With HSE06@PBE, we obtain for InGaAlAs3 (P3m1) (+1.8% shear strain between [0001] and [11-20]) a calculated energy gap of 0.89 eV. Calculations on monoclinic ordered W0.25Mo0.75O3 (No. 6) ([100] axis strained uniaxially by -1.2%) with rev-vdW-DF2 yield a first-shell W bond distance (max.) of 2.014 Å and an average strain perpendicular to the loading direction of 0.424 %.